Simulation summary

As measured, ThOS (P4/nmm) has a density of 8.78 g/cm³ (tetragonal). Within r2SCAN, ThOS in P4/nmm is found to have a crystal density of 8.68 g/cm³, a formation energy ΔE$_{cp}$ relative to the most competing phases of -103 meV per atom and a cohesive energy of 7.25 eV per atom.
Within r2SCAN, Nb3Rh7 in C2/m is found to have a crystal density of 11.22 g/cm³, a formation energy ΔE$_{cp}$ relative to the most competing phases of 16 meV per atom, a cohesive energy of 6.28 eV per atom and a N(E$_F$) of 0.69 per eV per atom.
Experiment gives CsMo3Se3 (P63/m) a density of 6.15 g/cm³ (X-ray density). CsMo3Se3 in P63/m was studied in r²SCAN+rVV10, where its crystal density equals 6.15 g/cm³, its formation energy ΔE$_{cp}$ relative to the most competing phases equals -62 meV per atom and its cohesive energy equals 4.70 eV per atom.
tetragonal Ti$_4$CrTe$_2$ in I4/mcm, tetragonal was studied in r2SCAN, where its crystal density equals 6.24 g/cm³, its formation energy ΔE$_{cp}$ relative to the most competing phases equals 37 meV per atom, its cohesive energy equals 4.29 eV per atom and its N(E$_F$) equals 0.45 per eV per atom.